Calculated properties

According to DFT (PBEsol), a neutral vacant radium site in tetragonal Ra2ZrO4 in I4/mmm, no. 139 (35-atom supercell) has a net magnetic moment of the simulation cell (spin only) of 1.998 μB and a maximum site-projected spin moment of 0.208 μB.
According to HSE06 hybrid DFT, trigonal ordered Ge1.75Si0.25C in P3m1, no. 156 has a N(E) within ~0.4 eV of EF of 0.133 states/eV per atom.